Formula; Symmetry; Case; measured; Theory; Remark; Result
monoclinic ZnHfS2O; Cc, no. 9; -; -; LDA; -; electron effective mass 0.62 m_e
tetragonal AlSb; P42/mnm, no. 136; -; "AlSb (F-43m): thermal conductivity 0.56 W/(cm K); AlSb (zincblende, F-43m): thermal conductivity 57 W/(m K) (298 K)"; r2SCAN; -; "lowest optical phonon at the zone centre (negative if imaginary) 19.34 cm⁻¹; mean lattice thermal conductivity at 300 K 19.65 W/(m K); lattice thermal conductivity across the c axis at 300 K 17.14 W/(m K); lattice thermal conductivity along the c axis at 300 K 24.67 W/(m K)"
orthorhombic Al3GaP2As2; Amm2, no. 38; -1.6% [100] uniaxial strain; -; PBEsol; -; lowest optical phonon at the zone centre (negative if imaginary) 70.59 cm⁻¹
rhombohedral Cd4Zn3S5Te2; R3m, no. 160; +1% (0001) biaxial strain; -; HSE06; -; volume 25.9 Å³/atom
wurtzite ZnS; P63mc; -; "ZnS (F-43m): thermal conductivity 27 W/(m K) (m-ZnS grade); ZnS (phase not stated): thermal conductivity 0.27 W/(cm K) (300 K, pulse method); ZnS (wurtzite, P63mc): thermal conductivity 27 W/(m K) (in the basal plane)"; r2SCAN; -; "mean lattice thermal conductivity at 300 K 38.58 W/(m K); lattice thermal conductivity across the c axis at 300 K 38.11 W/(m K); lattice thermal conductivity along the c axis at 300 K 39.52 W/(m K); mean lattice thermal conductivity at 300 K with a single isotope of each element 42.69 W/(m K)"
tetragonal MgZr2Al; P4/mmm, no. 123; -; -; r²SCAN+rVV10; doubtful: it includes the strain energy of another functional's geometry; formation energy -0.24 eV/atom
tetragonal MnNi2CuN; P4/mmm, no. 123; -; -; PBEsol; not the ground state; volume 10.4 Å³/atom
orthorhombic BaSrBiInS5; Cmc21, no. 36; -; -; PET-OMat-S+D3(BJ) (machine-learned potential); -; bulk modulus 45 GPa